Simulation summary

[transition-state theory on rev-vdW-DF2//r²SCAN+rVV10] Ru(0001) clean surface, reaction WF4* → WF3* + F* (further dissociation; following WF6 → WF5* + F* and then WF5* → WF4* + F*; the grafted W is bonded to three Ru of the surface), 1.01 nm² surface cell (remark: not checked against measurements): log10[k(100 °C)/s⁻¹] = -1.2, log10[k(200 °C)/s⁻¹] = 1.8, log10[k(300 °C)/s⁻¹] = 3.8, log10[k(400 °C)/s⁻¹] = 5.2
[HSE06 on r²SCAN geometries] amorphous In-Ga-Zn-O (In:Ga:Zn = 1:1:4), O atom (bonded to 3 In and 1 Zn; 2.93 Å from the defect) at interstitial H (charge -1; as H on metal; nearest metals In at 1.8 Å, In at 2.0 Å, Zn at 3.0 Å, Zn at 3.0 Å and Zn at 3.2 Å) (remark: such values missed their lab check; a learned potential made the glass; usually not the lowest form at this charge; includes a lasting rearrangement of the glass): C_Q (e²qQ/h) of ¹⁷O = -3.10 MHz
[PBEsol] C at the coincidence interface of Rh(111) with β-Si3N4(0001), one solute atom per 1.56 nm², matched at 25:3 surface cells, rotated by 30°, Si3N4 strained by 2% and 2% (remark: the same calculation in r2SCAN missed its lab check; an idealized interface, with no sites tried inside the Si3N4; includes a transfer of charge that parted faces wouldn't have): Rice-Wang embrittlement energy per solute atom, signed negative for embrittlers and positive for cohesion enhancers, solute ending up on the Si3N4 fracture surface = 1.31 eV
[r²SCAN with semicore states] amorphous InGaZnO4 of low density (5.24 g/cm³), Zn atom (bonded to 4 O at 1.91 to 2.22 Å), defect-free, quenched sample 3 (remark: such values missed their lab check; a learned potential made the glass; the sign means little, as η is near 1): electric quadrupole interaction constant C_Q(⁶⁷Zn) = 32.4 MHz
[RPBE on r²SCAN+rVV10 geometries] free-standing monolayer h-BN with a four-atom hole (one N and its three neighbours) whose 6 rim atoms each carry one H, plus one adsorbed Mo atom (remark: the same calculation in r2SCAN+rVV10 missed its lab check): ETS − E_free atom for penetration through the sheet = 1.78 eV, energy difference between the penetration transition state and an adatom on the pristine sheet, positive if the transition state is higher = 1.66 eV
[r²SCAN+rVV10] tetragonal (P42/nmc) HfO2 with Sc on 6.25% of the cation sites and compensating vacancies on 1.56% of the O sites, clamped to the polar phase's (111) plane at -3% biaxial strain, in its own lowest orientation, one quasi-random Hf30Sc2O63 cell (remark: the tetragonal cell is distorted, and is tetragonal only on average): effective coordination number around Sc = 6.1, mean bond length of scandium atoms = 2.157 angstrom, effective coordination number around Hf = 6.4, mean bond length of hafnium atoms = 2.121 angstrom, effective coordination number around O = 3.3, mean bond length of oxygen atoms = 2.125 angstrom
[transition-state theory on HSE06-D3(BJ)//r²SCAN+rVV10] methylated a-SiO2 slab modeling SiOCH, bearing 2.8 Si-CH3 groups and 1.4 OH groups per nm², (tert-butylimido)tris(dimethylamido)tantalum adsorbed, 1.45 nm² supercell (remark: not checked against measurements; one patch of a glass that a learned potential made; the slab may have a lower form): activation energy for molecular desorption from the Arrhenius equation at 250 °C = 1.00 eV, log10 of the rate constant for non-dissociative desorption in s⁻¹ at 150 °C = 10.1, log10 of the rate constant for non-dissociative desorption in s⁻¹ at 250 °C = 12.4
[r²SCAN+rVV10] GaN(10-10) with one OH on each top Ga and one H on each top N, with adsorbed HCl, coverage 1.01 per nm², reacted: split into Cl (unbound) and H (on O), 1 Cl-H bond opened (remark: not checked against measurements): energy of reactive adsorption from the gas phase, negative for exothermic adsorption = -0.97 eV
[RPBE on rescaled r²SCAN geometries] AlIr (Pm-3m, no. 221), self-supporting film (orientation (110), thickness 0.64 nm), 3 atomic planes, ordered array of 7.9 F adatoms per nm² on the upper surface: Fermi-level DOS normalized per conductor atom = 0.501 states/(eV atom)
[r2SCAN] amorphous In-Ga-Zn-O (In:Ga:Zn = 1:3:2), Zn atom (bonded to 5 O; to 4 O without the defect; 3.91 Å from the defect) at an O vacancy (charge 0; the missing O was bonded to 1 In, 1 Ga and 1 Zn; nearest metals Zn at 1.5 Å, Ga at 1.6 Å, In at 2.5 Å, Ga at 3.1 Å and Ga at 3.1 Å) (remark: such values missed their lab check; a learned potential made the glass; the sign means little, as η is near 1): electric quadrupole interaction constant C_Q(⁶⁷Zn) = -10.1 MHz, electric-field-gradient (EFG) asymmetry η = 0.98
[RPBE//rev-vdW-DF2] reaction Ni(CH2CHCH2)(Cp)* → Ni(Cp)* + CH2CHCH2* on Ni(111) (remark: the path may rise further; only an estimate, as no saddle converged): transition-state energy relative to the gas-phase reactant = 1.09 eV
[DD-r²SCAN] Si (silicon), complex of interstitial oxygen and interstitial oxygen (O_i–O_i), minimum-energy configuration at every charge state: relaxation volume of the defect with charge 0 = 19.8 Å³, slope of the defect formation energy versus biaxial strain in the (001) plane (tensile positive) for charge state 0 = -154 meV/%, strain derivative of the defect formation energy for uniaxial stress along [110] (tensile strain positive), charge state 0, minimum over defect orientations = -153 meV/%, strain sensitivity of the defect formation energy under [110] uniaxial tensile stress, signed maximum over orientations (q = 0) = 9 meV/%
[r²SCAN-D4//ωB97X-D3(BJ)] reaction Si(GeH3)F3(g) + e⁻ → SiF3(g) + GeH3⁻(g) (remark: not checked against measurements): thermodynamic threshold energy at 0 K = 1.62 eV
[PBEsol ΔSCF on r²SCAN+rVV10 geometries] bare Pnma-NiSi(010) (shortest cell edge along b), C atom (bonded to 2 C and O, and to Ni of the surface) of intact adsorbed acetylacetone (enol), adsorbed at an areal density of 0.89/nm² (remark: not checked against measurements; the thin slab distorts; the surface is metastable, as it has a lower form): core-level C 1s binding-energy shift (relative to C bonded to O and 2 C in gaseous Hacac, 1.31, 1.38 and 1.49 Å from its heavy neighbours, after adding the adsorbate-free surface's work function) = -1.86 eV
[transition-state theory on PBEsol] single Ru adatom on Cu(111) covered by one pseudomorphic Ni layer (remark: not checked against measurements; the added element's arrangement is assumed; only a scale, as the barrier is under 3 kT): hopping rate per path in the easiest direction at 250 °C = 2.5e+11 s⁻¹, hopping rate per path in the easiest direction at 400 °C = 4.3e+11 s⁻¹
[RPBE//rev-vdW-DF2] elementary step MoO2(C2H5)Br* + H* → MoO2Br* + C2H6* on Mo(110) (remark: the saddle is only one stage's, and another may be higher; DFT didn't follow the whole path): barrier height from the separately adsorbed reactants = 1.38 eV
[CCSD(T)//ωB97X-D3(BJ)] gaseous CFClBrI, name: bromochlorofluoroiodomethane: vertical ionization potential = 9.93 eV, adiabatic ionization energy (AIE) = 9.79 eV
[transition-state theory on optB88-vdW//r²SCAN+rVV10] amorphous HfO2 surface with an OH density of 6.7 nm⁻², tetrakis(ethylmethylamido)hafnium adsorbed on a full inhibitor layer of aniline (bound by aniline + OH* → C6H6N* + H2O; 4.2 per nm²), in-plane cell area 1.19 nm², pressure of the gas 10 Pa (remark: not checked against measurements; crowded by its periodic images; one patch of a glass that a learned potential made; with estimated vibrations): log10 of the equilibrium site occupancy (fraction of sites) by the intact molecule at 250 °C, neglecting reactions = -6.6
[ωB97X-D3(BJ)] gaseous Hf(SiMe3)Cl3, name: trichloro(trimethylsilyl)hafnium: Hirshfeld charge on Hf = 0.57 e, Hirshfeld charge on the trimethylsilyl ligand = -0.04 e, Hirshfeld atomic charge of each Cl = -0.18 e
[transition-state theory on HSE06-D3(BJ)//r²SCAN+rVV10] bare Si(001)-2×1 surface, reaction SiH3Cl(g) → SiH2Cl* + H* (dissociative adsorption; SiH2Cl goes to the Ge atom and H to the Si atom) at neighbouring atoms of two dimers in one row (bare Si and bare Ge), 2.36 nm² surface cell (remark: r2SCAN+rVV10 missed its lab check on barriers; a state with two lone dangling bonds may have a lower, spin-polarized form): log10 r (r in s⁻¹ per free site), from the gas phase at 1 Torr and 400 °C = 1.7, log10 r (r in s⁻¹ per free site), from the gas phase at 1 Torr and 600 °C = 1.7, log10 r (r in s⁻¹ per free site), from the gas phase at 1 Torr and 800 °C = 1.8, log10 r (r in s⁻¹ per free site), from the gas phase at 1 Torr and 1000 °C = 1.9, log10 of the surface reaction rate constant in s⁻¹, starting from the adsorbed state, at 400 °C = 7.8, log10 of the surface reaction rate constant in s⁻¹, starting from the adsorbed state, at 600 °C = 8.6
[rev-vdW-DF2//r²SCAN+rVV10] bare TiO2 anatase (101), etch step *Ti + *OH + HF(g) → *Ti-F + H2O(g) (HF turning OH into H2O; once the site has reacted with 1 HF), 1.16 nm² surface cell (remark: not checked against measurements; the barrier may be largely the molecule's release from another site): Ea from the adsorbed state = 0.35 eV, transition state energy with respect to the separated reactants = -0.33 eV, reverse barrier height referenced to the adsorbed products = 0.53 eV
[HSE06-D3(BJ)//r²SCAN+rVV10] amorphous Al2O3 with 7.2 OH groups per square nanometer and the Mo(C6H6) adsorbate left when Mo(C6H6)2 reacts and C6H6 leaves, reaction Mo(C6H6)* + H2 → Mo(H2)* + C6H6 (with the co-reactant's H-H bond parted), 1.11 nm² supercell (remark: not checked against measurements; a higher saddle may lie on the way; a lower path may exist; a spin crossing wasn't calculated; one patch of a glass that a learned potential made; the precursor's own reaction is doubtful; the products lie above the transition state; the slab has a lower form): activation barrier relative to the adsorbed state = 0.79 eV, ETS relative to the separated reactants = 0.39 eV
[transition-state theory on HSE06-D3(BJ)//r²SCAN+rVV10] (100) germanium with a 2×1 dimer reconstruction and every dimer atom singly H-terminated, etch step (*Ge)2(*GeH)GeH + H2O(g) + H2O(g) → (*Ge)2GeH(OH) + *GeH2 + H2O(g) (H2O breaking the Ge-Ge dimer bond, with a second H2O as the proton's relay), 1.28 nm² surface cell (remark: r2SCAN+rVV10 missed its lab check on barriers): log10 k (k in s⁻¹, reaction from the adsorbed state, 25 °C) = -8.4, log10 k (k in s⁻¹, reaction from the adsorbed state, 250 °C) = 0.0, log10 k (k in s⁻¹, reaction from the adsorbed state, 600 °C) = 4.3
[rev-vdW-DF2] CH3NHCHCH2* → CH3NHCCH2* + H* on Rh(111): d(C–H) at the transition state for the bond being cleaved = 1.54 angstrom, ν_imag of the transition state (magnitude, slab frozen) = 809 1/cm, net Bader charge of the adsorbate at the transition state = -0.01 e, ΔZPE‡ (forward) = -0.17 eV
[r²SCAN+rVV10] amorphous hydrogenated silicon nitride (SiN:H) with 20 atomic percent hydrogen (simulation cell Si44N62H26), one NH3 molecule, at the migration bottleneck of one glass model, inside a ring with 6 Si and 6 N members, centred 2.03 Å from the nearest atom before gas insertion, tightest contact 1.49 Å from guest H to host N (remark: not checked against measurements; the glass is a bond-switching model; for the intact gas, which may also react with the glass; a lower path may be missing): permeation activation energy EP (maximum along the most favorable pathway through the glass, measured from the free gas) = 1.76 eV, migration barrier from the lowest-energy site to the highest saddle point on the most favorable path through the glass = 2.58 eV, zero-point energy (ZPE) correction to the energy barrier for permeation = 0.14 eV
[ωB97M-V/C-PCM//B3LYP-D4 with no outer waters and a literature proton hydration energy] [ZrCl(OH)3(H2O)2] = [ZrCl(OH)4(H2O)]⁻ + H⁺ in aqueous solution (remark: the same calculation in ωB97M-V/SMD missed its lab check): −log Ka at 25 °C = 5.6
[r²SCAN+rVV10] rearranged bare β-Ga2O3(010) after HF adsorption to a coverage of 2.9 nm⁻², 1.37 nm² surface cell (remark: a rebuilt layer, which a real surface needn't reach): ⟨q_Bader⟩, added F, CN_Ga = 1 = -0.77 e, ⟨d(F–Ga)⟩ for added F bonded to 1 Ga = 1.796 angstrom
[HSE06] 4H-silicon carbide, interstitial boron (B_i) (remark: a lower state may be missing; the host's gap may be too narrow; this method missed its lab check): (+3/+2) CTL above the VBM = 1.02 eV, (+3/+2) CTL below the CBM = 2.12 eV, (+2/+1) CTL above the VBM = 1.44 eV, (+2/+1) CTL below the CBM = 1.69 eV, (+1/-1) CTL above the VBM = 2.63 eV, (+1/-1) CTL below the CBM = 0.51 eV
[binary-encounter-Bethe (BEB) theory on Hartree-Fock orbitals with an ωB97M-V threshold] gaseous Se(NCO)2, name: bis(isocyanato)selenium (remark: not checked against measurements): total ionisation cross section σ_ion for 10 eV electrons = 0.132 Å², total ionisation cross section σ_ion for 12 eV electrons = 0.489 Å², total ionisation cross section σ_ion for 15 eV electrons = 1.33 Å², total ionisation cross section σ_ion for 20 eV electrons = 3.15 Å², total ionisation cross section σ_ion for 30 eV electrons = 6.66 Å², total ionisation cross section σ_ion for 50 eV electrons = 10.0 Å²
[B2GP-PLYP-D3(BJ)//ωB97X-D3(BJ)] the gas-phase ion-pair formation e⁻ + MoBr2 → MoBr⁺ + Br⁻ + e⁻ (remark: not checked against measurements): thermodynamic threshold energy at 0 K = 8.11 eV
[r²SCAN+rVV10] Pt(MeCp)Me3 adsorbed on bare Co(0001), coverage 1.19 per nm², reacted: split into PtC7H10 (on Co) and 2 × CH3 (on Co), 5 Pt-C bonds opened (remark: this method missed its lab check; other products may be lower): energy of reactive adsorption from the gas phase, negative for exothermic adsorption = -2.61 eV
[r2SCAN] interstitial B at the coincidence interface of Al-terminated θ-CuAl2(001) with TiN(001), interfacial solute density of one atom per 0.72 nm², 1:4 surface cells in coincidence at 0°, TiN side strained by 0.3% and 0.3% (remark: not checked against measurements; an idealized interface, with no sites tried inside the TiN): interstitial segregation energy from bulk CuAl2 at the lowest-energy segregation site (negative if exothermic) = -0.38 eV